- BaSr2FeO5 (Immm), spins ferromagnetic: r²SCAN average volume per atom 14.5 Å^3/atom
- α-CO, under uniaxial strain of -3.6% in the [001] direction: DD-RSH-CAM median photon energy hν for optical transitions 18.73 eV
- SrLaAsSe (P21/m): SOGGA11 theoretical band gap 0.76 eV
- Ga$_4$GeSe$_8$Sn (R3m): MACE-MPA-0 (machine-learned potential) heat of formation -0.36 eV/atom
- FeV2InN (P4/mmm): PET-OMat-S (machine-learned potential) incompressibility 148 GPa
- B20 CrGe (P213), -1.5% uniaxial strain along [111]: HSE06 DOS within ~0.2 eV of E$_F$ 0.281 states/eV per atom, spin polarization P close to the Fermi level -100 %, maximum spin magnetic moment on a single atom 2.214 μB, strain energy 92.53 meV/atom, uniaxial stress (+ tensile, − compressive) -2.800 GPa
- O$_8$TiZn$_6$ (Fm$\bar{3}$m): r²SCAN electron effective mass m* 0.27 m0
- Nb3Zr2W3 (Immm): PET-MAD-S 1.6 (machine-learned potential) (remark: without LO-TO splitting) highest optical phonon frequency at Γ 226 cm^-1
- Cd$_7$Se$_5$Te$_2$ (R3m): PET-OMAD-S (machine-learned potential) heat of formation -0.50 eV/atom
- As$_2$Bi$_2$Hf$_3$Ti (P3m1): GGA-PBEsol min. optical phonon freq. at Γ (imag. as negative) 68.18 cm^-1
- K2Au2HfTe4 (C222): GGA-PBEsol (remark: without LO-TO splitting) highest optical phonon frequency at Γ 196 cm^-1
- MgNi$_4$Si$_3$Y$_2$ (P$\bar{4}$m2), under biaxial strain of +0.5% in the (110) plane: HSE06 theoretical band gap 0.00 eV
- Ta2Sn2S7Se (P3m1), at 1 GPa: HSE06 DOS within ~0.4 eV of E$_F$ 0.271 states/eV per atom
- Mg2Zn3SSe4 (R3m): r2SCAN+rVV10 theoretical direct band gap 2.075 eV
- In4AlP4As (R3m), +2% biaxial strain in the (11-20) plane: PET-OMAD-S+D3(BJ) (machine-learned potential) strain energy 7.885 meV/atom, mean biaxial stress (tension positive) 2.554 GPa
- Cu$_2$S$_4$SnZn (Ama2): r²SCAN first-shell S bond distance (max.) 2.526 Å
- Br$_3$H$_3$Ti$_2$ (Amm2): rev-vdW-DF2 DOS within ~0.2 eV of E$_F$ 0.390 states/eV per atom, spin polarization P close to the Fermi level 48.79 %, maximum spin magnetic moment on a single atom 0.233 μB
- F$_6$Ge$_2$Mn (P$\bar{1}$): rev-vdW-DF2 average volume per atom 16.5 Å^3/atom
- Bi$_2$PSc$_4$Se (P4/mmm): HSE06 heat of formation -1.18 eV/atom
- Hf2Cu6C (Fm-3m): LDA theoretical band gap 0.00 eV
- Sr2PdH4 (I4/mmm): RPA@r2SCAN heat of formation -0.60 eV/atom
- C10H14MgN4O8 (P-1), -1.5% biaxial strain in the (001) plane: r2SCAN+D3(BJ) theoretical direct band gap 3.521 eV
- Co$_3$FeNi$_2$ (Amm2): HISS net spin moment 1.72 μB/atom
- AlCa$_2$GaN$_2$ (P4mm): SevenNet-0 (machine-learned potential) C44 27.02 GPa, Hill-averaged Poisson ratio 0.295, longitudinal acoustic velocity (polycrystalline average) 5.638 km s⁻¹, transverse elastic wave velocity in the polycrystal 3.037 km s⁻¹, θ$_D$ from elastic constants 401.1 K